Task: estimate the PBEsol result for As-site Si (Si_As) (next to 1 Ga and 3 In) in ordered In₀.₅Ga₀.₅P₀.₅As₀.₅ (space group P3m1, no. 156) (1 out of 8) (remark: doubtful: the moment doesn't fit the electron count, so bands are partly filled on this k-mesh).
Answer: total spin magnetic moment of the cell 0.557 μ_B and maximum local spin moment 0.072 μ_B

Q: What does PBE+D3(BJ) give for an atomically thin sheet of Sb₂Te₃ (space group Pnma, no. 62) (1L)?
A: The IP is 4.76 eV.